Q: What does r2SCAN+D3(BJ) give for ZrS2I2 (P-1) (+0.5% biaxial strain in the (001) plane)?
A: The strain energy per atom is 0.265 meV atom⁻¹ and the half-trace of the in-plane stress tensor (compression negative) is 0.321 GPa.

Q: What does DFT-PBEsol give for LaFeIrSi2 (C2, monoclinic)?
A: The V/N is 17 A^3/atom.